Simulation summary

crystal	case	theory	remark	standard deviation of the whole ESR pattern from In, Ga and H hyperfine splittings [mT]	standard deviation of the whole ESR pattern from In, Ga and H hyperfine splittings (without the nucleus that adds most) [mT]	participation ratio of the spin (as a share of a cell of about 170 atoms)
amorphous In-Ga-Zn-O (In:Ga:Zn = 2:3:1)	O vacancy (charge +1; the missing O was bonded to 3 In; nearest metals In at 1.7 Å, In at 2.2 Å, In at 2.3 Å, Ga at 3.1 Å and Zn at 3.4 Å)	r2SCAN	not checked against measurements; a learned potential made the glass; this form is never the stable one in HSE06	295.8	54.1	0.048